Computed values

[GGA-PBEsol] Ti3W2Al11 in P4mm, under uniaxial strain of -1.6% in the [110] direction: mean strain normal to the load axis = 0.261 %
[GGA-PBE] CdZnS2 in P3m1, +1.5% uniaxial strain along [1-100]: mean strain normal to the load axis = -0.462 %
[GGA-PBEsol] Ba3SrNb2O9 in P-3m1, under uniaxial strain of -1% in the [0001] direction: mean strain normal to the load axis = 0.253 %
[GGA-PBEsol] ordered Cd0.5Hg0.5S in P3m1, under uniaxial strain of +1% in the [0001] direction: mean strain normal to the load axis = -0.321 %
[GGA-PBE] PtCoOSe in R3m, -1.5% uniaxial strain along [11-20]: mean strain normal to the load axis = 0.454 %
[GGA-PBE] ScGaN2 in R-3m, -0.75% uniaxial strain along [0001]: mean strain normal to the load axis = 0.133 %
[PBE+D3(BJ)] WMoO4 in P-6m2, -1% uniaxial strain along [1-100]: mean strain normal to the load axis = 0.225 %
[r²SCAN] CsRbZrF6 in P-3m1, under uniaxial strain of +0.75% in the [1-100] direction: mean strain normal to the load axis = -0.247 %